Simulation summary

formula & symmetry & system & theory & remark & result \\
\hline
wurtzite AlN & P6$_{3}$mc & defect pair of a missing N atom and Zn on the Al site (VN–ZnAl), net magnetization 1 μB (q = +1), 0 μB (q = 0) & r2SCAN meta-GGA & such values missed their lab check & energy released on relaxing charge state +1 from the equilibrium geometry of charge state 0 to its own 0.96 eV; HR factor, q = +1, starting at the q = 0 geometry 31; effective vibrational quantum ħΩ at charge +1 along the generalized coordinate Q between charge states +1 and 0 26 meV; energy released on relaxing charge state 0 from the equilibrium geometry of charge state +1 to its own 1.12 eV; HR factor, q = 0, starting at the q = +1 geometry 30; effective vibrational quantum ħΩ at charge 0 along the generalized coordinate Q between charge states +1 and 0 32 meV \\
3C-SiC & F-43m & interstitial Si, net spin 0 μB at charge +4 and 1 μB at charge +3 & DD-r2SCAN & such values missed their lab check & energy released on relaxing charge state +4 from the equilibrium geometry of charge state +3 to its own 0.16 eV; HR factor, q = +4, starting at the q = +3 geometry 1.9; effective vibrational quantum ħΩ at charge +4 along the generalized coordinate Q between charge states +4 and +3 71 meV; energy released on relaxing charge state +3 from the equilibrium geometry of charge state +4 to its own 0.14 eV; HR factor, q = +3, starting at the q = +4 geometry 1.7; effective vibrational quantum ħΩ at charge +3 along the generalized coordinate Q between charge states +4 and +3 60 meV \\
diamond cubic Si & Fd-3m & Nb on Si's site & HSE06 hybrid DFT & - & Franck–Condon shift for hole capture at charge -1 0.11 eV; ⟨ħω⟩ (h⁺ capture, initial q = -1) 39 meV; lower bound on the Huang–Rhys factor S for hole capture in charge state -1 2.8; classical activation barrier to radiationless hole capture at a centre of charge -1 0.73 eV; peak photon energy emitted if hole capture by the -1 charge state is radiative 0.57 eV \\
HfO$_{2}$ & Pca2$_{1}$ & O interstitial ($\mathrm{O_{i}}$), net magnetization 0 μB (q = 0), 1 μB (q = -1) & HSE06 hybrid DFT & a lower electronic state was found; one charge is never the lowest (negative U); such values missed their lab check & energy released on relaxing charge state 0 from the equilibrium geometry of charge state -1 to its own 2.86 eV; HR factor, q = 0, starting at the q = -1 geometry 54; effective vibrational quantum ħΩ at charge 0 along the generalized coordinate Q between charge states 0 and -1 51 meV; effective vibrational quantum ħΩ at charge -1 along the generalized coordinate Q between charge states 0 and -1 38 meV \\
low quartz (SiO$_{2}$) & - & defect pair of Ge on the Si site and B on the Si site (GeSi–BSi), total magnetic moment 2 μB for q = +1 and 1 μB for q = 0, metastable configuration at q = 0 & r2SCAN meta-GGA & one charge would lose its carrier to a band; from an extrapolated curve; such values missed their lab check & energy released on relaxing charge state +1 from the equilibrium geometry of charge state 0 to its own 0.55 eV; HR factor, q = +1, starting at the q = 0 geometry 16 \\
sapphire (Al$_{2}$O$_{3}$) & - & defect pair of the H interstitial and Si on the Al site ($\mathrm{H_{i}}$–$\mathrm{Si_{Al}}$), net magnetization 0 μB (q = +2), 1 μB (q = +1) & HSE06 hybrid DFT & it has rearranged away from the named sites; one charge is never the lowest (negative U); the pair isn't bound at some charges; from an extrapolated curve; such values missed their lab check & energy released on relaxing charge state +1 from the equilibrium geometry of charge state +2 to its own 4.28 eV \\